When the BaSr$_2$CrF$_8$(110) surface (P$\bar{1}$, triclinic) (10.6 Å thick film) is calculated with r2SCAN, the γ$_{surf}$ is 0.4 J/m^2.
When a neutral missing tin atom in Sr$_6$Sn$_2$O (P2$_1$/c, monoclinic) (36-atom supercell, referenced to the pure elements) is calculated with r2SCAN (remark: doubtful), the defect formation enthalpy ΔH$_f$ is 3.8 eV.